Formula & Symmetry & Functional & Remark & ΔH_mix relative to TiS3 (P21/m) and TiSe3 (P21/m) [meV per atom] \\
\hline
Ti2Se5S & Pm & DFT (LDA) & doubtful: it includes the strain energy of another functional's geometry & 5.402 \\